Within r2SCAN, K$_2$InH$_5$ (P4/mmm) (remark: without LO-TO splitting) is found to have a highest-frequency Γ mode without LO–TO splitting of 1436 cm⁻¹.
TlTeH (P$\bar{1}$) was studied in r²SCAN+rVV10 (remark: without LO-TO splitting), where its highest-frequency Γ mode without LO–TO splitting equals 4338 cm⁻¹.